r²SCAN predicts that FeIr2 (space group #71) has a bulk modulus of 279 GPa.
HSE06 gives Zn7Al2(Br2)2(OH)14Cl2F4 (space group #2) a calculated band gap of 3.01 eV.
r2SCAN+rVV10 predicts that CaSnTe2 (space group #6) has a net magnetic moment of 0.00 μB per atom.
r2SCAN+rVV10 predicts that MgGeSe3 (space group Pm) has a volume of 24.9 Å³ per atom.
r2SCAN+rVV10 predicts that the (11-22) surface of Bi2Sb (space group P-3m1) has a surface energy of 0.42 J/m².
HSE06 with spin-orbit coupling where it matters, averaged at 300 K, over all directions gives CsSmHgTe3 (space group #63) (remark: without spin-orbit coupling) a mean hole mass in HSE06 of 0.43 mₑ.
r2SCAN+rVV10 gives Pa2SbAs (space group R-3m) a bulk modulus of 110 GPa.
r²SCAN gives Au5Zn4Al (space group #123) a shear modulus of 22 GPa and a Young's modulus of 63 GPa.
r²SCAN predicts that the (10-14) surface plane of CaNbN2 (space group #166) has a surface energy of 0.88 J/m².
r²SCAN predicts that InBi (space group #109) has a density of 8.63 g/cm³, an energy above competing phases of 191 meV/atom, a cohesive energy of 2.24 eV/atom and a states at Fermi level of 0.47 per eV per atom.
r²SCAN predicts that BaMg2WN4 (space group #152) has a net magnetic moment of 0.00 μB per atom.
r2SCAN+rVV10 gives LaVSb3 (space group #57) a largest atomic moment of 2.05 μB, a magnetisation of 0.00 T, a size of the spin polarisation at Fermi level of 0.00 % and a lead of parallel spins over the best other order of -72 meV per magnetic atom.
r²SCAN gives FeCo4Al3 (space group #123) (remark: the magnetic order is undecided) a largest atomic moment of 3.03 μB, a magnetisation of 0.70 T, a size of the spin polarisation at Fermi level of 45 % and a lead of parallel spins over the best other order of 0.0 meV per magnetic atom.
Boltzmann equation in PET-OMat, on a structure that the potential relaxed and DFT didn't gives Ba2PrSb2Br (space group P-3m1) (temperature: 300) a share of the lattice thermal conductivity that is tunnelling between modes at 300 K by the Boltzmann equation in a learned potential of 9.83 %, a share of the heat-carrying phonons' scattering that is by four-phonon collisions at 300 K by the Boltzmann equation in a learned potential of 21.1 %, a free path beyond which half of the heat is carried at 300 K by the Boltzmann equation in a learned potential of 11.2 nm, a lattice thermal conductivity along a at 300 K by the Boltzmann equation in a learned potential of 1.42 W/(m K), a lattice thermal conductivity along b at 300 K by the Boltzmann equation in a learned potential of 1.42 W/(m K) and a lattice thermal conductivity along c at 300 K by the Boltzmann equation in a learned potential of 0.60 W/(m K).
Boltzmann equation in PET-MAD, on a structure that the potential relaxed and DFT didn't gives KNi2CoO6 (space group #63) (temperature: 300) a share of the lattice thermal conductivity that is tunnelling between modes at 300 K by the Boltzmann equation in a learned potential of 2.19 %, a share of the heat-carrying phonons' scattering that is by four-phonon collisions at 300 K by the Boltzmann equation in a learned potential of 6.6 %, a free path beyond which half of the heat is carried at 300 K by the Boltzmann equation in a learned potential of 36.6 nm, a lattice thermal conductivity along a at 300 K by the Boltzmann equation in a learned potential of 44.00 W/(m K), a lattice thermal conductivity along b at 300 K by the Boltzmann equation in a learned potential of 48.84 W/(m K) and a lattice thermal conductivity along c at 300 K by the Boltzmann equation in a learned potential of 2.51 W/(m K).
r²SCAN gives HfNb11In2Sb2 (space group #42) a bulk modulus of 164 GPa.
r2SCAN+rVV10 gives BaCu2SnTe4 (space group #40) a bulk modulus of 34 GPa.
r2SCAN+rVV10 predicts that the (021) surface plane of Ca2(O2)F2 (space group #2) has a surface energy of 0.66 J/m².
r²SCAN predicts that Li2SrO (space group P4/nmm) has a net magnetic moment of 0.00 μB per atom.
HSE06 with spin-orbit coupling where it matters, averaged at 300 K, over all directions predicts that FeGa3N4 (space group #25) (carriers: holes) (remark: without spin-orbit coupling) has a mean hole mass in HSE06 of 2.45 mₑ.
r²SCAN predicts that the (001) surface plane of Hf2CN (space group #123) has a surface energy of 1.81 J/m².
r2SCAN, from the Fermi surface predicts that Pd7AuGe (space group #44) has a mean plasma frequency of 4.85 eV.
r2SCAN+rVV10 predicts that ScTa2S6 (space group C2/m) has a formation energy of -1.41 eV per atom.
r2SCAN+rVV10 gives the (0001) surface plane of Hg2Sn (space group #164) a surface energy of 0.30 J/m².